Computed values

compound	symmetry	system	measured	functional	remark	result
Si₂N₂O(110) with a trigonal SiO₂(10-10) overlayer	-	-	-	r²SCAN+rVV10 with HSE06 band edges	-	ΔEv (SiO₂ relative to Si₂N₂O) -1.24 eV; ΔEc (SiO₂ relative to Si₂N₂O) -0.0315 eV
cinnabar-type HgTe	-	-	-	DFT-HSE06	-	HSE06 minimum same-k energy spacing from the lowest conduction band to the next near the conduction band minimum (up to 5 eV) 0.93 eV
Fd-3m LaPt2(110) on Fm-3m K2Se(110), fit 2	-	-	-	r²SCAN+rVV10	-	minimum interfacial distance 2.52 Å; interface dipole 1.26 eV
Ta₃TiC₂	P2₁/c, #14	-	-	DFT-r2SCAN	-	volume 13.6 Å^3/atom
PtSi(100) on an AlN(0001)B substrate, fit 3	-	-	-	r²SCAN+rVV10	this method failed a lab check: work of separation	W_sep 2.68 J m-2
bilayer ZrTe₅	-	-	-	r²SCAN+rVV10	-	perpendicular interlayer spring constant per unit area (k⊥) 42.1 GPa/nm; shear stiffness Ks 5.17 GPa/nm; vertical distance between the layers' facing surface atoms 2.05 Å
Be₈Zn₂Li₃B₃O₁₆	P-4, #81	-	-	DFT-r2SCAN	-	computed smallest direct gap 5.96 eV
Dy₂O₃(110) on a CaF₂(110) substrate	-	-	-	r²SCAN+rVV10	-	W_sep 2.02 J m-2; minimum interfacial distance 2.22 Å; interface dipole 0.194 eV
CaTiO₃(001) with an YScO₃(100) overlayer	-	-	-	r²SCAN+rVV10 with HSE06 band edges	-	ΔEv (YScO₃ relative to CaTiO₃) 0.140 eV; ΔEc (YScO₃ relative to CaTiO₃) 2.52 eV
hexagonal GaN(10-10) on a t-HfO₂(101) substrate, fit 2	-	-	-	r²SCAN+rVV10	-	W_sep 1.62 J m-2; minimum interfacial distance 1.92 Å; interface dipole 0.190 eV
ilmenite-type CaSnO₃(10-14) with a NaCl(100) overlayer, fit 2	-	-	-	r²SCAN+rVV10 with HSE06 band edges	-	ΔEv (NaCl relative to CaSnO₃) -0.325 eV; ΔEc (NaCl relative to CaSnO₃) 1.56 eV
CoTa₃	P4/mmm, #123	-	-	DFT-r2SCAN	-	K0 204 GPa
Hf₃P	Cmcm, #63	(131) facet	-	DFT-r2SCAN	-	vacuum work function 3.78 eV
CsScHf3Zr8N16	R3m	-	-	DFT-r2SCAN	-	energy released on reaction with solid Cu 0.00 eV per Cu atom; first-step mass gain due to Cu uptake 0.0 %
SrCuAs(0001) with an AlSb(111)B overlayer, fit 2	-	-	-	r²SCAN+rVV10 with HSE06 band edges	-	ΔEv (AlSb relative to SrCuAs) -0.471 eV; ΔEc (AlSb relative to SrCuAs) 0.558 eV
TaWGaC	P63mc	-	-	DFT-r2SCAN	-	density ρ 13.50 g/cc; formation energy with respect to competing phases 129 meV/atom; cohesive energy (E_coh) 6.84 eV atom⁻¹; DOS(EF) 0.42 per eV per atom
SrGeO₃(10-1) with a BaF₂(111) overlayer	-	-	-	r²SCAN+rVV10 with HSE06 band edges	-	ΔEv (BaF₂ relative to SrGeO₃) -2.18 eV; ΔEc (BaF₂ relative to SrGeO₃) 1.39 eV
Ga₈Be₃GeSi₂B₂As₁₆	P-4, #81	-	-	DFT-r2SCAN	-	K0 82 GPa
Zn2SiO4	I-42m	-	-	DFT-r2SCAN	-	magnetization M 0.00 μB/atom
Fm-3m Co2MnSi(111) on I4/mcm CsN3(100)	-	-	-	r²SCAN+rVV10	-	minimum interfacial distance 1.90 Å
α-Al₂O₃	R-3c, #167	-	formation enthalpy -1674 kJ/mol, or -3.47 eV/atom (Cr2O3 type, 298 K)	DFT-r2SCAN	-	enthalpy of formation -3.31 eV atom⁻¹
TiIr₃(111) on a PbSb₂O₆(11-20) substrate	-	-	-	r²SCAN+rVV10 with HSE06 band edges	this method failed a lab check: a barrier's change between two metals on one substrate	Schottky barrier Φn 0.899 eV; Schottky barrier Φp 2.32 eV
ferroelectric orthorhombic HfO₂(110) with a SrSb₂O₆(10-11) overlayer	-	-	-	r²SCAN+rVV10 with HSE06 band edges	-	ΔEv (SrSb₂O₆ relative to HfO₂) -0.736 eV; ΔEc (SrSb₂O₆ relative to HfO₂) -1.92 eV
TaKO₃	R-3, #148	-	-	DD-RSH-CAM with spin-orbit coupling	-	computed Eg^dir − Eg (DD-RSH-CAM) 0.14 eV